harmonic transition-state theory on rev-vdW-DF2 gives H abstraction from adsorbed cyclopentadiene by the Rh(100) surface to form Cp(ads) and H(ads) (remark: this method missed its lab check on barriers) a base-10 logarithm of the forward reaction rate constant in s⁻¹ at 200 °C of 12.1, a base-10 logarithm of the forward reaction rate constant in s⁻¹ at 300 °C of 12.3, a base-10 logarithm of the forward reaction rate constant in s⁻¹ at 400 °C of 12.4, a log10(k_rev/s⁻¹) at 300 °C, per site at unit coverages of 4.4 and a reactive sticking coefficient at 300 °C (log10) of 0.0.